DFT results

When a fluorine–nitrogen defect pair (F(C)–N(i)) in 4H-SiC (4H polytype, charge +1, spin 1/2, on the hexagonal site of C, about Cs symmetry, nucleus: C with 4 Si at 1.87 to 1.90 Å, 2.53 Å from the atom with the most spin) is calculated with DD-PBE0 on HSE06 geometries (remark: a lower, rearranged state exists), the A_iso(¹³C) is 30.1 MHz, the axial component b of the carbon-13 hyperfine tensor (A∥ = a + 2b) is 10.1 MHz and the Voronoi spin population of the atom is 0.091 electrons.